First-principles data

Within ωB97M-V/C-PCM//B3LYP-D4, the aqueous cleavage of the Si-N bond of Si(NH2)3-NHBH2 (a cluster model of SiBN) by water (helped by H3PO4) (3 further explicit waters, etchant at 1 mol/L, an alternative to the lowest path found, associative path) (remark: this method missed its lab check; ωB97M-V's Si-N barriers are far below those from measured etch rates) is found to have a Gibbs energy of activation at 25 °C taken as the largest increase from the reactants or any preceding minimum of 122.3 kJ mol⁻¹.
the aqueous oxidation of the Si-H bond of Si(SiH3)(OH)2-H (a cluster model of silicon) by H2O2 with HF (3 further explicit waters, etchant at 1 mol/L, its parts already together, multistep oxidation) was studied in ωB97M-V/SMD//B3LYP-D4 (remark: this method missed its lab check; probably too high, as this functional overestimates saddles with a long O-O bond), where its Gibbs energy of activation at 25 °C taken as the largest increase from the reactants or any preceding minimum equals 115.6 kJ mol⁻¹ and its common logarithm of the transition-state theory (TST) rate per bond per second with 1 molar pre-associated etchant at 25 °C equals -7.5.
Ga-O bond breaking by H$_3$PO$_4$(aq) in Ga$_2$O$_3$ modeled as a Ga(OH)$_2$(H$_2$O)-OGa(OH)$_2$(H$_2$O) cluster (1 M etchant, 3 more waters treated explicitly, bond from the metal to the incoming group forms first) was studied in LC-ωPBE-D3(BJ)/SMD//B3LYP-D4 (remark: this method missed its lab check; the metal has fewer neighbors than in many solids, so may react far more easily than its film; the metal may hold too few waters; ωB97M-V's barriers on metals are below measured ones; forms with a further bridge, which can be much lower, were left out), where its Gibbs energy of activation at 25 °C taken as the largest increase from the reactants or any preceding minimum equals 21.9 kJ mol⁻¹ and its log₁₀(k$_{TST}$/s⁻¹) per bond (25 °C, [etchant] = 1 M) equals 9.0.
Within ωB97M-V/C-PCM//B3LYP-D4, H$_3$O⁺-mediated Si–O bond hydrolysis in Si(OH)F$_2$–OSiH$_3$ (SiO$_2$ cluster model) in aqueous solution (6 additional explicit H₂O, etchant at 1 mol L⁻¹, associative reaction path) (remark: this method missed its lab check; probably too high, as the hydronium must stay beside the bond) is found to have a Gibbs energy of activation at 25 °C taken as the largest increase from the reactants or any preceding minimum of 80.7 kJ mol⁻¹ and a log₁₀(k$_{TST}$/s⁻¹) per bond (25 °C, [etchant] = 1 M) of -1.3.
the H$_3$PO$_4$-aided Si-O hydrolysis step in aqueous etching of Hf silicate (cluster model Si(OH)$_3$-OHf(OH)$_3$) (with 3 extra explicit water molecules and 1 M etchant, via an associative route other than the lowest route identified) was studied in r2SCAN-D4/SMD//B3LYP-D4 (remark: this method missed its lab check; the metal has fewer neighbors than in many solids, so may react far more easily than its film; the metal may hold too few waters; forms with a further bridge, which can be much lower, were left out), where its Gibbs energy of activation at 25 °C taken as the largest increase from the reactants or any preceding minimum equals 84.1 kJ mol⁻¹.
Within LC-ωPBE-D3(BJ)/SMD//B3LYP-D4, the aqueous oxidation of the Si-H bond of Si-H at a corner of a ten-atom cage cut from silicon and capped with H, as on a (111) face (a cluster model of silicon) by peracetic acid with HF (3 further explicit waters, etchant at 1 mol/L, its parts already together, one-step oxidation) (remark: this method missed its lab check) is found to have a Gibbs energy of activation at 25 °C taken as the largest increase from the reactants or any preceding minimum of 153.6 kJ mol⁻¹ and a common logarithm of the transition-state theory (TST) rate per bond per second with 1 molar pre-associated etchant at 25 °C of -14.1.
the aqueous-phase hydrolysis of the Ti-O linkage by water in the Ti(OH)$_3$-OTi(OH)$_3$ cluster representing TiO$_2$ (neat H₂O, hydrolytic route, 6 added explicit H₂O) was studied in r2SCAN-D4/SMD//B3LYP-D4 (remark: this method missed its lab check; the metal has fewer neighbors than in many solids, so may react far more easily than its film; the metal may hold too few waters; ωB97M-V's barriers on metals are below measured ones; forms with a further bridge, which can be much lower, were left out), where its Gibbs energy of activation at 25 °C taken as the largest increase from the reactants or any preceding minimum equals 33.5 kJ mol⁻¹ and its log10 of the reaction rate per bond in 1/s from the Eyring equation for pure water at 25 °C equals 6.9.
Within LC-ωPBE-D3(BJ)/SMD//B3LYP-D4, the aqueous cleavage of the Si-C bond of Si(OSiH3)2(OH)-CH3 (a cluster model of a low-k organosilicate) by H3PO4 (3 further explicit waters, etchant at 1 mol/L, direct path with no adduct) (remark: this method missed its lab check) is found to have a Gibbs energy of activation at 25 °C taken as the largest increase from the reactants or any preceding minimum of 184.9 kJ mol⁻¹ and a log₁₀(k$_{TST}$/s⁻¹) per bond (25 °C, [etchant] = 1 M) of -19.6.
Within r2SCAN-D4/SMD//B3LYP-D4, the attack of the HO$_2$⁻ anion on the Si-N bond of the silicon nitride model cluster Si(NH$_2$)F$_2$-N(SiH$_3$)$_2$ in aqueous solution, cleaving it with the O-O bond of the anion preserved (with 3 extra explicit water molecules and 1 M etchant, via an associative route other than the lowest route identified) (remark: this method missed its lab check; rough, as a constrained structure stands in for a saddle; ωB97M-V's Si-N barriers are far below those from measured etch rates) is found to have a Gibbs energy of activation at 25 °C taken as the largest increase from the reactants or any preceding minimum of 48.5 kJ mol⁻¹.
Within DLPNO-CCSD(T)/CBS//B3LYP-D4 plus ωB97M-V/SMD solvation, the aqueous cleavage of the Si-H bond of SiF3-H by HF2⁻ with NH4⁺ (3 further explicit waters, etchant at 1 mol/L, its parts already together, associative path) (remark: this method missed its lab check; rough, as its top isn't a saddle) is found to have a Gibbs energy of activation at 25 °C taken as the largest increase from the reactants or any preceding minimum of 37.0 kJ mol⁻¹ and a common logarithm of the transition-state theory (TST) rate per bond per second with 1 molar pre-associated etchant at 25 °C of 6.3.
the aqueous cleavage of the Si-O bond of Si(OH)3-OSi(OH)3 (a cluster model of SiO2) by HF (2 further explicit waters, etchant at 1 mol/L, an alternative to the lowest path found, associative path) was studied in LC-ωPBE-D3(BJ)/SMD//B3LYP-D4 (remark: this method missed its lab check), where its Gibbs energy of activation at 25 °C taken as the largest increase from the reactants or any preceding minimum equals 69.6 kJ mol⁻¹.
Within LC-ωPBE-D3(BJ)/SMD//B3LYP-D4, the reaction in water in which H$_2$O$_2$ oxidizes the Si–H bond of SiH(SiH$_3$)$_2$–H (a molecular model of silicon) (3 additional explicit water molecules, 1 M etchant, single-step oxidation, alternative to the lowest pathway found) (remark: this method missed its lab check) is found to have a Gibbs energy of activation at 25 °C taken as the largest increase from the reactants or any preceding minimum of 174.2 kJ mol⁻¹.